Computed values

* Ag on Zr's site in amorphous Ru50Zr50, mean over sites: PBEsol on r2SCAN geometries (remark: not checked against measurements; a learned potential made the glass; some hops end in hardly any well; only 1 site gave a value; sites were chosen for an easy hop of the host's atom) jump barrier into an adjacent zirconium vacancy 0.34 eV